Calculated properties

Formula	Symmetry	Case	Theory	Remark	Result	observed
Ti5Fe3	Im-3m, No. 229	-	DFT (r2SCAN)	-	mean atomic volume 14.6 Å³ per atom	-
MgHfN2	I41/amd	-	r2SCANh	-	net spin moment 0.00 μ_B/atom	-
SrLaZnRuO6	Pc, No. 7	-	DFT (r2SCAN)	-	calculated energy band gap 1.49 eV	-
Ti5N2	C2/c, No. 15	-	DFT (r2SCAN)	-	net spin moment 0.00 μ_B/atom	-
ordered Hg0.75Cd0.25Te	P-43m, No. 215	-	r2SCAN+rVV10	-	ΔEf -0.25 eV atom⁻¹	-
Cr2(PO4)(P2O7)	C2/c, No. 15	-	r2SCANh	-	mean atomic volume 11.8 Å³ per atom	-
(001)-oriented InAsSe surface	Pnma, No. 62	-	r2SCAN+rVV10	-	ionization potential (IP) 5.43 eV	-
Ti4Ni2As3	Amm2	-	DFT (r2SCAN)	-	bulk modulus K 165 GPa	-
orthorhombic Bi2SiO5	Cmc21, No. 36	-	hybrid DFT (HSE06)	-	calculated smallest direct band-gap energy Eg,dir 4.02 eV	-
GdNiSi2	Cmcm, No. 63	-	DFT (r2SCAN)	-	net spin moment 0.00 μ_B/atom	-
BaSrYSbO6	F-43m, No. 216	-	DFT (r2SCAN)	-	bulk modulus K 142 GPa	-
rock-salt LaTe	Fm-3m	-	DFT (r2SCAN)	-	density 6.46 g/cm^3; decomposition energy (negative if stable) -106 meV per atom; D(EF) 0.69 per eV per atom	density = 6.68 g/cm³ (cubic, theoretical density)
RbAlP	P-3m1	(01-13) surface	DFT (r2SCAN)	-	WF 2.19 eV	-
AsS5Br	P1, No. 1	-	r2SCAN+rVV10	-	bulk modulus K 11 GPa	-
(011)-oriented B19 Mg0.5Cd0.5 surface	-	-	DFT (r2SCAN)	-	WF 3.87 eV	-
BiInTe	P3m1, No. 156	-	r2SCAN+rVV10	-	elastic shear modulus 12 GPa; E 32 GPa	-
CuAl2-type Ta2Ni	I4/mcm	(111) surface, no spin	DFT (r2SCAN)	-	WF 4.23 eV	-
(100)-oriented Li2CaSiSe4 surface	I-42m, No. 121	-	r2SCAN+rVV10	-	surface formation energy 0.44 J/m2	-
inverse spinel NiFe2O4	Imma	-	r2SCAN+U	-	net magnetization per magnetic atom after relaxation of the spin directions 0.67 μB	-
Fe2Co3Si	Cmmm, No. 65	-	the RPA on formation and cohesion (on r2SCAN's orbitals)	from ferromagnetic hcp Co	RPA formation energy -0.252 eV atom⁻¹	-
SrMg2As2	P-3m1, No. 164	-	DFT (r2SCAN)	-	mean atomic volume 25.0 Å³ per atom	-
CoNb3S6	P6322	-	DFT (r2SCAN)	-	net spin moment 0.00 μ_B/atom	-
LiLaBi2	P4/nmm	-	DFT (r2SCAN)	-	bulk modulus K 44 GPa	-
1T-PtS2	P-3m1, No. 164	-	r2SCAN+rVV10	-	net spin moment 0.00 μ_B/atom	-